Simulation summary

* VRuNi2 in P4/mmm: MACE-MPA-0 (machine-learned potential) formation energy -0.2 eV/atom
* Heusler ScCu2Ga in Fm-3m: r2SCAN formation energy -0.4 eV/atom
* RhGe2 in Fm-3m, cubic: HSE06 formation energy -0.4 eV/atom
* Ca8Zn3Ag in P422, tetragonal: N12 formation energy -0.1 eV/atom
* RbCsMgBr4 in I4mm, tetragonal: vdW-DF2 formation energy -2.1 eV/atom
* ZnCdSn2P2As2 in C2, monoclinic: PET-MAD-S 1.6+D3(BJ) (machine-learned potential) formation energy -0.2 eV/atom
* LaYSn2 in Amm2: PBEsol+SOC (remark: doubtful: it includes the strain energy of another functional's geometry) formation energy -0.8 eV/atom
* Cu2Al2Se3Te in C2, monoclinic: PBEsol formation energy -0.5 eV/atom
* Zn5NiO6 in C2/m: r²SCAN+rVV10 formation energy -1.5 eV/atom
* Mg3Rh2Au in Cmmm, orthorhombic: AM05 formation energy -0.5 eV/atom
* CdZn2STe2 in I-4m2, tetragonal: r2SCAN formation energy -0.6 eV/atom
* Ag2Ga2STe3 in P3m1, trigonal: HSE06+D3(BJ) formation energy 0.0 eV/atom